Simulation summary

We ran GGA-PBEsol on Hg2ZnS2Se (#44) and found that its ρ is 6.938 g/cc, its mean nearest-neighbour distance is 2.417 Å, its unit cell dimension a is 4.095 Å, its unit-cell edge length b is 12.22 Å, its lattice constant c is 5.833 Å and its Hg-site bond length averaged over the 4 nearest neighbours is 2.574 Å. In the lab, Cu (Fm-3m) shows a density of 8.9 g/cm³ (fcc, 298 K) and a = 3.615 Å (fcc). When fcc copper is calculated with GGA-PBEsol, the ρ is 9.355 g/cc, the mean nearest-neighbour distance is 2.517 Å, the unit cell dimension a is 3.560 Å and the Cu-site bond length averaged over the 12 nearest neighbours is 2.517 Å. When ordered Ta0.5Nb0.5N (#44) is calculated with LDA, the ρ is 11.93 g/cc, the mean nearest-neighbour distance is 2.196 Å, the unit cell dimension a is 2.873 Å, the unit-cell edge length b is 2.874 Å, the lattice constant c is 10.18 Å and the N-site bond length averaged over the 6 nearest neighbours is 2.209 Å. When TiPtSi2 (#31) is calculated with GGA-PBEsol, the ρ is 8.765 g/cc, the mean nearest-neighbour distance is 2.542 Å, the unit cell dimension a is 4.023 Å, the unit-cell edge length b is 5.560 Å, the lattice constant c is 5.067 Å and the Ti-site bond length averaged over the 16 nearest neighbours is 2.974 Å. When Sc3B5N8 (#156) is calculated with r2SCAN+D3(BJ), the ρ is 3.125 g/cc, the mean nearest-neighbour distance is 1.756 Å, the unit cell dimension a is 2.670 Å, the lattice constant c is 25.91 Å and the mean radius of the first coordination shell around the scandium site is 2.097 Å. When Li5Ta4O8 (#216) is calculated with GGA-PBE, the ρ is 9.071 g/cc. We ran GGA-PBE on LuGa3O6 (R3) and found that its ρ is 7.266 g/cc, its mean nearest-neighbour distance is 1.978 Å, its unit cell dimension a is 5.218 Å, its lattice constant c is 13.96 Å and its Lu-site bond length averaged over the 6 nearest neighbours is 2.237 Å. When Ga2InP2As (#44) is calculated with GGA-PBEsol, the ρ is 4.800 g/cc, the mean nearest-neighbour distance is 2.403 Å, the unit cell dimension a is 3.977 Å, the unit-cell edge length b is 12.01 Å, the lattice constant c is 5.667 Å and the In-site bond length averaged over the 4 nearest neighbours is 2.566 Å. When Ti2GeO2 (I-4m2) is calculated with PBE+D3(BJ), the ρ is 4.139 g/cc, the mean nearest-neighbour distance is 1.981 Å, the unit cell dimension a is 3.102 Å, the lattice constant c is 16.70 Å and the Ge-site bond length averaged over the 4 nearest neighbours is 2.694 Å. In the lab, CdTe (P63mc) shows a density of 5.9 g/cm³ (wurtzite, 300 K) and a = 4.57, c = 7.47 Å (hexagonal). We ran r²SCAN on hexagonal cadmium(II) telluride and found that its ρ is 5.647 g/cc, its mean nearest-neighbour distance is 2.840 Å, its unit cell dimension a is 4.632 Å, its lattice constant c is 7.597 Å and its shortest Cd nearest-neighbor distance is 2.840 Å. When ZrNi (#166) (at p = 7.5 GPa) is calculated with GGA-PBEsol, the ρ is 7.662 g/cc, the mean nearest-neighbour distance is 2.559 Å and the shortest Ni nearest-neighbor distance is 2.559 Å. We ran LDA on ordered Hf0.5Zr0.5O2 (#15) and found that its ρ is 8.651 g/cc, its mean nearest-neighbour distance is 2.051 Å, its unit cell dimension a is 7.091 Å, its unit-cell edge length b is 20.38 Å, its lattice constant c is 5.013 Å and its cell angle beta (conventional cell) is 135.0 deg.